DFT results

- half-Heusler RuSbTa: r²SCAN crystal density 11.51 g/cc, decomposition energy (negative if stable) -134 meV/atom, crystal binding energy relative to isolated atoms 6.06 eV/atom
- BeCsCuS2 in #67: r²SCAN atomic volume 22.5 Å^3/atom
- B5CRb in #99, spin polarization neglected: r²SCAN atomic volume 10.4 Å^3/atom
- LaYGeBr2 in R3m: r²SCAN crystal density 4.72 g/cc, decomposition energy (negative if stable) 16 meV/atom, crystal binding energy relative to isolated atoms 4.63 eV/atom
- S12Sn2Ti5 in #10: GGA-PBEsol atomic volume 20.5 Å^3/atom
- H2MgNiO4 in #14: r2SCAN+rVV10 bulk modulus 167 GPa
- Ca3YSb3 in C2: r2SCAN+rVV10 atomic volume 29.4 Å^3/atom
- KTl2MoF6 in Fm-3m: HSE calculated E_g 2.25 eV
- A15 Nb3Os in #223: GGA-PBE formation energy -0.27 eV/atom
- C3Fe7 in #186: PBEsol+DMFT at 600 K with a fixed double counting magnetic-ion contribution to the states at the poorer edge of the DMFT gap (0 if there is no gap or a wide band sets it) 0.0 %
- Hg2Se4Sn in #111: r2SCAN+rVV10 crystal density 6.90 g/cc, crystal binding energy relative to isolated atoms 2.56 eV/atom; vs measured: Hg2Se4Sn (thiogallate (defect chalcopyrite), I-4): density = 7.03 g/cm³ (directly measured density)
- potassium vanadium trioxide in #57: GGA-PBE crystal density 2.73 g/cc, decomposition energy (negative if stable) 8 meV/atom, crystal binding energy relative to isolated atoms 5.49 eV/atom; vs measured: density = 2.848 g/cm³ (orthorhombic, calculated from measured cell, X-ray density)
- Fe7Ni in #229, transition: Curie: r2SCAN linear response Weiss temperature from linear-response exchange parameters 2251 K, magnon band width W_mag (linear-response method) 742 meV
- AlCl6Lu in #146: HSE calculated direct band gap 6.30 eV
- Sc4ZnGa in P-6m2, no spin: r²SCAN crystal density 4.28 g/cc, crystal binding energy relative to isolated atoms 3.80 eV/atom, density of states at the Fermi level 0.86 per eV per atom
- Hf2Co9Si8 in P6/mmm: r²SCAN (remark: the magnetic order is undecided) net spin moment 0.03 μB/atom
- B6SrV2 in #71: r²SCAN atomic volume 10.0 Å^3/atom
- thallium hexachlorostannate in #225: GGA-PBE crystal density 4.53 g/cc, decomposition energy (negative if stable) -52 meV/atom, crystal binding energy relative to isolated atoms 2.82 eV/atom
- F3RbV in #194: r2SCAN+rVV10 crystal density 4.11 g/cc, decomposition energy (negative if stable) 87 meV/atom, crystal binding energy relative to isolated atoms 4.73 eV/atom
- InSe2Y in #166: DD-r2SCANH with spin-orbit coupling calculated E_g 1.40 eV
- GeO6PtSr2 in #225: r²SCAN crystal density 7.60 g/cc, decomposition energy (negative if stable) 131 meV/atom, crystal binding energy relative to isolated atoms 4.99 eV/atom
- I10Nb9O18 in #2: r2SCAN+rVV10 atomic volume 20.9 Å^3/atom
- GdGe2MnO7 in #67: r2SCAN+U crystal density 6.17 g/cc, decomposition energy (negative if stable) -7 meV/atom
- B8Ba3O16Sr in #3: r²SCAN calculated direct band gap 5.41 eV